interstitial Pt inside the layer in free-standing monolayer 1T-PtSe2 / r2SCAN+rVV10 + spin-orbit coupling (remark: the same atoms are lower as another defect; such values missed their lab check) / transition level above valence band (+1/0): 0.08 eV / transition level below conduction band (+1/0): 1.31 eV / transition level relative to the vacuum level (+1/0): -5.67 eV / transition level above valence band (0/-1): 1.14 eV / transition level below conduction band (0/-1): 0.26 eV / transition level relative to the vacuum level (0/-1): -4.62 eV
an adatom of F on free-standing monolayer 2H-MoSe2 / rev-vdW-DF2 (remark: such values missed their lab check) / transition level above valence band (+1/0): 0.08 eV / transition level below conduction band (+1/0): 1.41 eV / transition level relative to the vacuum level (+1/0): -5.45 eV / transition level above valence band (0/-1): 0.53 eV / transition level below conduction band (0/-1): 0.96 eV / transition level relative to the vacuum level (0/-1): -5.00 eV
cubic yttrium(III) oxide, Si interstitial (Si<sub>i</sub>) / DD-RSH-CAM (remark: a lower state may be missing; the host's gap may be too wide; this method missed its lab check) / transition level above valence band (+2/0): 5.29 eV / transition level below conduction band (+2/0): 1.79 eV / transition level above valence band (0/-2): 6.00 eV / transition level below conduction band (0/-2): 1.08 eV
beta-trisilicon tetranitride (P6<sub>3</sub>/m), Si self-interstitial (Si<sub>i</sub>), total magnetic moment 0 μB for q = +2 and 1 μB for q = +1 / HISS (remark: this method missed its lab check) / transition level above valence band (+2/+1): 2.66 eV / transition level below conduction band (+2/+1): 3.96 eV
wurtzite aluminium nitride, Ru-on-Al substitution (RuAl) / HSE06 (remark: less sure for a partly filled d or f shell; the host's gap may be too narrow) / transition level above valence band (-1/-2): 4.33 eV / transition level below conduction band (-1/-2): 1.26 eV
InGaZnO4 (P2/m), vacancy of In next to a vacancy of O, with its cations ordered, on the In site with 6 O neighbours at a mean 2.19 Å and the O site with 3 In + 1 Zn neighbours at a mean 2.12 Å, net spin 2 μB at charge +1 and 1 μB at charge 0 / HSE06 (remark: one charge is never the lowest (negative U)) / transition level above valence band (+1/0): 0.43 eV / transition level below conduction band (+1/0): 2.59 eV
Cd on B's site in free-standing monolayer h-BN / r2SCAN+rVV10 (remark: the electrons may not be bound; such values missed their lab check) / transition level above valence band (-1/-2): 5.88 eV / transition level relative to the vacuum level (-1/-2): -0.16 eV
anosovite-type tritantalum pentanitride, O interstitial (O<sub>i</sub>) / r2SCAN with HSE06 band edges (remark: a lower state may be missing) / transition level above valence band (0/-2): 1.64 eV / transition level below conduction band (0/-2): 0.64 eV
nitrogen adatom on free-standing single-layer 1T-HfS<sub>2</sub> / r2SCAN+rVV10 (remark: the same atoms are lower as another defect; such values missed their lab check) / transition level above valence band (+1/0): 0.27 eV / transition level below conduction band (+1/0): 1.35 eV / transition level relative to the vacuum level (+1/0): -6.43 eV / transition level above valence band (0/-1): 1.22 eV / transition level below conduction band (0/-1): 0.41 eV / transition level relative to the vacuum level (0/-1): -5.49 eV
B4 zinc monoxide, N interstitial (N<sub>i</sub>), lowest-energy configuration for each charge state / DD-r2SCAN (remark: not checked against measurements) / transition level above valence band (+1/0): 2.42 eV / pressure coefficient of the transition level's height above the valence band (+1/0): -19 meV/GPa / pressure coefficient of the transition level's depth below the conduction band (+1/0): 34 meV/GPa
interstitial Ru in phosphosilicate glass, one P to every eight Si, cell average, taking the minimum-energy configuration from each cell / r2SCAN (remark: not checked against measurements; the glass is a bond-switching model; inside a band) / transition level above valence band (+3/+2): -0.24 eV
α-aluminium oxide, vacancy-N pair (VO–NO), lowest-energy configuration for each charge state / r2SCAN (remark: not checked against measurements) / transition level above valence band (0/-1): 3.93 eV / pressure coefficient of the transition level's height above the valence band (0/-1): -5 meV/GPa / pressure coefficient of the transition level's depth below the conduction band (0/-1): 55 meV/GPa